We ran HSE03 on TiZrPb₂O₆ (No. 99) (ε_[001] = -2%, uniaxial) and found that its calculated band gap is 3.50 eV.
When NaCr2Pd3 (Imma) is calculated with PBE, the formation enthalpy is 0.15 eV per atom.
When In₃Au (No. 12) (-0.75% (001) biaxial strain) is calculated with PW91, the V/N is 25.3 A^3/atom.
We ran r2SCAN on CuMg₂ (No. 180) (uniaxially strained by +2% along [11̄00], zero transverse strain) and found that its density of states N(E) averaged over approximately E_F ± 0.4 eV is 0.307 states/eV per atom, its strain energy E_s is 1.951 meV/atom and its longitudinal stress in uniaxial tension (+) or compression (−) is 1.900 GPa.
When Ni₂Pd₃PtSi₃ (No. 38) (uniaxially strained by +3% along [100], zero transverse strain) is calculated with LDA, the density of states N(E) averaged over approximately E_F ± 0.2 eV is 0.228 states/eV per atom, the strain energy E_s is 9.121 meV/atom and the longitudinal stress in uniaxial tension (+) or compression (−) is 7.276 GPa.
We ran r2SCAN on Cd3BeS3Se (R3m) and found that its formation enthalpy is -0.83 eV per atom.
We ran PBE on a two-dimensional crystal of Sc₂SSeTe and found that its calculated band gap is 1.07 eV.
We ran PBE+D3(BJ) on WSeTe (No. 187) (+1.5% biaxial strain parallel to (0001), zero out-of-plane strain) and found that its electron effective mass is 0.44 mₑ.
We ran PBE on Ta₂S₅ (No. 139) and found that its density of states N(E) averaged over approximately E_F ± 0.2 eV is 0.436 states/eV per atom.
When PbTiBa₂O₆ (No. 38) (+1.5% (001) biaxial strain) is calculated with TPSS, the electron effective mass is 0.48 mₑ.
When TiW (Cmmm) is calculated with PBEsol, the lowest Γ-point phonon frequency excluding acoustic modes (imaginary reported as negative) is 152.5 cm⁻¹.
When SnMn₂Si (No. 187) is calculated with revTPSS, the maximum site-projected spin moment is 2.172 Bohr magnetons.